With LDA on r²SCAN+rVV10 geometries, we obtain for an unsupported (001) nanosheet comprising 6 cationic layers of orthorhombic Pca21-ZrO2 (polarization along c, 1×2 cell, OH⁻-capped positive face and H⁺-capped negative face with 2 of each per cell, 1 Nb replacing Zr and 1 N replacing O per 53 Å² cell, dopants in the outermost cation layer of the H⁺-capped face) (remark: the same calculation in r2SCAN+rVV10 missed its lab check) a segregation energy from the film center, negative if favorable of -1.086 eV per Nb.